Task: estimate the HSE06 hybrid DFT result for Y2GeI2 (R-3m, rhombohedral).
Answer: computed least direct gap 1.03 eV